First-principles data

Formula, Space group, Theory, Mean distance from the Mg site to its 2 nearest neighbours [Å]
magnesium cyanamide, No. 12, rev-vdW-DF2, 2.203